- amorphous InGaZnO4 of low density (4.75 g/cm³), In atom (bonded to 5 O; 3.96 Å from the defect) at an O vacancy (charge 0; the missing O was bonded to 2 In and 1 Ga; nearest metals Ga at 1.6 Å, In at 1.8 Å, In at 2.4 Å, Ga at 3.4 Å and In at 3.6 Å): HSE06 on r2SCAN geometries (remark: such values missed their lab check, which had only other elements; a learned potential made the glass) QCC C_Q for In-115 246 MHz